DFT results

Formula; Space group; Case; Method; Result
Y2Rh5Ge2Bi; P4/mbm; -; r2SCAN; density of states at the Fermi energy 0.66 per eV per atom
Sr2Ag4In3Sn; #115; -; r2SCAN; "C_abs/V of a small sphere in water (400–700 nm) 30 μm²/μm³; C_abs/V of a small sphere in water (700–1350 nm) 4.1 μm²/μm³"
MgAu2In; #225; -; r2SCAN; bulk modulus 98 GPa
CrRu4Al3; P4/mmm; -; r2SCAN; "avg. Bader vol. (Cr) 9.5 Å^3; avg. Bader vol. (Ru) 20.3 Å^3; avg. Bader vol. (Al) 5.0 Å^3"
Cu4Se5S; #59; -; r2SCAN; "bare plasma frequency ω_pl 3.01 eV; root-mean-square Fermi velocity 3.16 ×10⁵ m/s; ρλ 18.2 ×10⁻¹⁶ Ω m²; minimum unscreened plasma frequency 2.71 eV; ω_p,max 3.40 eV; ρλ along the most favorable axis 15.4 ×10⁻¹⁶ Ω m²"
MgCoNi; #38; -; r2SCAN; "d ln M/d ln V 0.80; bulk modulus of elasticity 126 GPa"
C6H18Cl4P2Si; #14; -; r2SCAN; r2SCAN-calculated gap in the absence of spin-orbit effects 4.74 eV
Er2Ru3Ge5; #72; -; r2SCAN; "Ge 4p orbital occupancy per atom 2.7; mean energy of the filled germanium 4p states measured from the Fermi level -3.85 eV"
Y2Cu2O5; #12; -; r2SCAN; "dE_g/dP -1.8 meV/GPa; calculated dE_g/d ln V 0.24 eV; calculated a_V (lowest direct gap) -0.25 eV; d ln M/d ln V 0.08; bulk modulus of elasticity 134 GPa"
CsPaOSe2; #11; -; r2SCAN+rVV10; "m_h* along c 2.1 mₑ; hole eff. mass (b direction) 2.8 mₑ; effective hole mass m_h along the reciprocal axis a* 28 mₑ"
Ni4Cu; #71; -; r2SCAN; "bare plasma frequency ω_pl 6.17 eV; root-mean-square Fermi velocity 4.02 ×10⁵ m/s; ρλ 7.40 ×10⁻¹⁶ Ω m²; minimum unscreened plasma frequency 5.87 eV; ω_p,max 6.66 eV; ρλ along the most favorable axis 5.77 ×10⁻¹⁶ Ω m²"
Au3In2Sb; Cmcm; -; r2SCAN; "Sb quadrupolar coupling magnitude 109 MHz; highest nuclear quadrupole resonance frequency of antimony 32.6 MHz"
Mg2Mn3O8; #160; -; r2SCAN+U; calculated minimum vertical gap between the valence and conduction bands 1.99 eV
Sr3CuTa2O9; #12; -; r2SCAN; "hole eff. mass (b direction) 1.0 mₑ; hole effective mass along a direction 19° from [10−1] 1.2 mₑ"
Y2SnSe4; #12; Mössbauer signal from 119Sn nuclei; r2SCAN+rVV10; "isomer shift at Sn nuclei (CaSnO3 or SnO2 standard) 3.97 mm/s; Sn quadrupole splitting 0.31 mm/s; V_zz(Sn) -3.79 ×10²¹ V/m²; Sn-site field-gradient asymmetry parameter 0.04"
Na3Cu2IrO6; #12; -; r2SCAN+U; ΔE_f -1.27 eV/atom